Simulation summary

r2SCAN+U gives Ba2Mn2Fe7GaO16 in No. 7 a ΔH_f of -1.99 eV atom⁻¹.
r2SCAN meta-GGA gives InZr2SiN5 in No. 129 a ΔH_f of -1.07 eV atom⁻¹.
r2SCAN+rVV10 gives SnS3 in P1 a ΔH_f of -0.38 eV atom⁻¹.
r2SCAN meta-GGA gives Mn2Pt in No. 141 a ΔH_f of -0.55 eV atom⁻¹.